First-principles data

* triclinic K4H4SeS3 (P1, triclinic): PBEsol mixing energy relative to KHSe and KHS in the Cc structure 0.274 meV/atom